First-principles data

According to r2SCAN+rVV10, the ligand transfer F* + Al(CH3)3 → CH3* + AlF(CH3)2, which hands CH3 to a top Si atom (originally bonded to 3 O and 1 F) on amorphous SiO2 with 4.1 F per nm² (1.45 nm² cell) (remark: not checked against measurements; one patch of a glass that a learned potential made) has an adsorption energy before reaction (negative if bound) of -0.64 eV, a ΔE<sub>r</sub> from isolated reactants to desorbed products of -0.70 eV, a reaction energy from the separated reactants to the adsorbed products, before desorption of -1.39 eV and a product desorption energy of 0.70 eV.
At the ωB97M-V//ωB97X-D3(BJ) level, the reaction MnBr(CO)₄⁺(g) → Mn(CO)₄⁺(g) + Br(g) (remark: not checked against measurements; far from the other functionals; a ground state's spin is unsure) shows a dissociation energy at 0 K of 2.59 eV.
According to LAK, LaNi<sub>4</sub>Si (Cmmm) (r2SCAN structure, axes c < a < b) has a Fermi velocity averaged over the Fermi surface of 3.78 ×10⁵ m/s.
At the RPBE ΔSCF on r2SCAN+rVV10 geometries level, a C atom (bonded to 3 H and Hf) of intact adsorbed HfCp2Me2 on Ru(0001) surface with a 1/4 ML p(2×2) oxygen adlayer in hcp hollow sites (coverage 0.99 per nm²) (remark: its lab check passed, but had no case like this; at best metastable, as a reacted form is lower; the hole is probably overscreened in this small cell) shows an E<sub>B</sub>(C 1s) (E<sub>F</sub> = 0, calibrated to one experimental line) of 283.76 eV.
At the HSE06 ΔSCF on r2SCAN+rVV10 geometries level, a surface O atom (bonded to H and Si, and to Al of the adsorbate; donating an H bond to O; level with the adsorbate-free surface's top heavy atom) beside intact adsorbed AlEt3 on (2×1)-reconstructed Si(100) surface with one Si–OH and one Si–H per dimer, all Si–OH on the same side of the row (coverage 0.85 per nm²) (remark: its lab check passed, but had no case like this) shows an O 1s core ionization energy (relative to the vacuum level of the surface with no adsorbate, calibrated using one experimental peak) of 537.32 eV.
At the PBEsol on rescaled r2SCAN geometries level, an unsupported (100) film with a thickness of 1.73 nm, made of Mo (Im-3m) (11 atomic layers) (remark: this method missed its lab check on elements' work functions) shows a WF of 3.97 eV.
According to ωB97M-V/SMD//B3LYP-D4, the third transition state for Ge–O bond cleavage in Ge(OH)<sub>3</sub>-OGe(OH)<sub>3</sub> (GeO<sub>2</sub> cluster model) by HBr in water (3 further explicit waters, etchant at 1 mol/L, its parts already together, associative path; at this point: Ge-O breaks) has a Wiberg bond index of the Ge–O bond to the leaving group of 0.20, a net atomic charge of the germanium centre from intrinsic atomic orbitals of 1.55 e and a q<sub>IAO</sub>(leaving O) of -0.83 e.
At the PBE0-D3(BJ)//ωB97X-D3(BJ) level, the gas-phase ion-pair formation e⁻ + GaClI → GaI⁺ + Cl⁻ + e⁻ (remark: not checked against measurements) shows a reaction threshold energy from thermochemistry at 0 K of 7.78 eV.
According to r2SCAN, a P-for-Al substitution in alpha-Al<sub>2</sub>O<sub>3</sub> (R-3c) (charge +2) (remark: such values missed their lab check) has an initial-state O 1s BE shift vs. the perfect crystal (avg. of 3 atoms, 1.7 Å from defect center) of 1.90 eV, an initial-state O 1s BE shift vs. the perfect crystal (avg. of 3 atoms, 1.8 Å from defect center) of 1.90 eV and an initial-state O 1s BE shift vs. the perfect crystal (avg. of 3 atoms, 3.2 Å from defect center) of 0.79 eV.
According to r2SCAN, a Ga-for-Zr substitution in HfZrO<sub>4</sub> (P-1) (an ordered alloy) has a nearest-neighbor Ga-O distance (charge state -2) of 1.91 angstrom, an off-center distance of the Ga dopant, charge state -2 of 0.28 angstrom, a nearest-neighbor Ga-O distance (charge state -3) of 2.09 angstrom and an off-center distance of the Ga dopant, charge state -3 of 0.15 angstrom.
According to binary-encounter-Bethe (BEB) theory on Hartree-Fock orbitals with an ωB97M-V threshold, gaseous SI2 (name: sulfur diiodide) (remark: not checked against measurements) has an electron-impact TICS at 10 eV of 0.314 Å², an electron-impact TICS at 12 eV of 1.55 Å², an electron-impact TICS at 15 eV of 3.99 Å², an electron-impact TICS at 20 eV of 7.59 Å², an electron-impact TICS at 30 eV of 11.5 Å² and an electron-impact TICS at 50 eV of 13.8 Å².
According to HSE06, a Ta-for-Ga substitution in beta-Ga<sub>2</sub>O<sub>3</sub> (in its lowest form at each charge) (remark: not checked against measurements) has a ΔE^f (q = +2, E<sub>F</sub> = E<sub>v</sub>, hydrostatic, ΔV/V<sub>0</sub> = -1.5%) of 107 meV, a ΔE^f (q = +2, E<sub>F</sub> = E<sub>v</sub>, hydrostatic, ΔV/V<sub>0</sub> = +1.5%) of -105 meV, a formation energy at -2% (001) biaxial strain relative to the unstrained crystal, charge state +2, Fermi level at the valence band maximum of 156 meV, a formation energy at +2% (001) biaxial strain relative to the unstrained crystal, charge state +2, Fermi level at the valence band maximum of 28 meV, a formation energy relative to the unstrained crystal at -1% strain under [100] uniaxial stress, charge +2, Fermi energy at the valence band edge of -4 meV and a formation energy relative to the unstrained crystal at +1% strain under [100] uniaxial stress, charge +2, Fermi energy at the valence band edge of 8 meV.